Calculated properties

ordered In₀.₇₅Al₀.₂₅P₀.₅As₀.₅ (#8), +1% biaxial strain in the (001) plane by vdW-DF-C09 → effective mass of electrons 0.05 m_e
GeSi3 (Cm), -2% biaxial strain in the (001) plane by DFT-PBEsol → maximum first-shell Si–neighbour separation r_max 2.403 Å, strain perpendicular to the (001) plane 0.948 %
Ti3AlN (Pm-3m), at 3 GPa by DFT (LDA) (remark: without LO-TO splitting) → highest Γ-point phonon frequency 691 cm^-1
InGa4P5 (Imm2), +4.5% uniaxial strain along [100], other dimensions held by DFT-PBE → calculated minimum vertical band gap 0.828 eV
CsRbPtI₆ (#216), -1.6% biaxial strain in the (111) plane by DFT-r2SCAN → ΔE vs. the undeformed cell 1.867 meV/atom, half-trace of the in-plane stress tensor (compression negative) -0.448 GPa
YRe2SiC (Cmcm) by DFT-PBEsol → unit-cell parameter a 3.921 Å, unit cell dimension b 10.82 Å, c 7.230 Å, density ρ 10.86 g/cc, mean nearest-neighbour distance 2.196 Å, shortest center-to-vertex distance in the Re coordination polyhedron 1.940 Å
ordered ZrS₁.₅Se₀.₅ (#156) by PBE+D3(BJ) → V/N 22.4 Å^3/atom
GeBr4 (P21/c), at 3 GPa by revTPSS (remark: doubtful) → effective mass of electrons 2.14 m_e
ordered GaTe₀.₂₅Se₀.₅S₀.₂₅ (#156) by DFT-HSE06 → calculated band-gap energy 1.36 eV
ordered NaTa₀.₅Nb₀.₅O₃ (#123) by WC (remark: doubtful) → m_h* (harmonic average over directions) 1.618 m_e
dinickel germanide (Ni₂Ge) (#194), at 20 GPa by DFT (LDA) → near-Fermi-level density of states (DOS, window half-width ≈ 0.2 eV) 0.532 states/eV per atom
magnesium monoxide (MgO) by rigid-ion Morse (force field) → Debye temperature derived from elastic moduli 836.1 K; vs experimental value: Debye temperature 950 K (calorimetric, from low-temperature heat capacity)
InAl3P2As2 (Pmm2), +3% biaxial strain in the (010) plane by DFT-PBEsol (remark: without LO-TO splitting) → highest Γ-point phonon frequency 411 cm^-1
AgCu₅Sn₂ (#6), +2% biaxial strain in the (100) plane by DFT-PBEsol → V/N 14.9 Å^3/atom
In4Ga2P3As3 (Cm), -1.5% biaxial strain in the (001) plane by DFT (LDA) (remark: doubtful: the gap is so narrow that the bands may be inverted) → m_h* (harmonic average over directions) 0.062 m_e
ordered MoSe₁.₅Te₀.₅ (#156), -2.25% biaxial strain in the (0001) plane, other dimensions held by PBE+D3(BJ) → mean nearest-neighbour distance 2.547 Å, shortest center-to-vertex distance in the Mo coordination polyhedron 2.512 Å, maximum first-shell Mo–neighbour separation r_max 2.694 Å